Simulation summary

one Ti atom on free-standing monolayer h-BN with a single B vacancy, at 4% biaxial tension by RPBE on r²SCAN+rVV10 geometries (remark: not checked against measurements; leaving the opening costs more) => barrier to cross the sheet from its landing position 0.76 eV